First-principles data

At the DFT (r2SCAN) level, Na8Si7O18 in R-3m shows a C11 of 246 GPa, a C12 of 93.4 GPa, a C13 of 71.7 GPa, a C33 of 220 GPa, a C44 of 64.1 GPa and a C14 of 9.1 GPa.
At the r²SCAN+rVV10 level, W3Te4S2 in P3m1 shows a crystal density of 8.82 g/cc.